Simulation summary

formula, system, functional, remark, "Ge 3d5/2 BE (vs. E_vac of the adsorbate-free surface, one-point calibration to experiment) [eV]", Ge 3d5/2 chemical shift referenced to the substrate's own Ge 3d5/2 line [eV]
"bare Ge(100), with buckled dimers (p(2×2))", "surface Ge atom (bonded to 3 Ge, and to N of the adsorbate; 0.5 Å below the adsorbate-free surface's top heavy atom; one of 2 alike) beside the adsorbed product of the step Ti(NMe2)4 → Ti(NMe2)3* + NMe2*, coverage 0.78 per nm²", PBEsol ΔSCF on r2SCAN+rVV10 geometries, "its lab check passed, but had no case like this; a 3p hole stands in for the 3d one; the product may have lower forms", 33.89, 0.06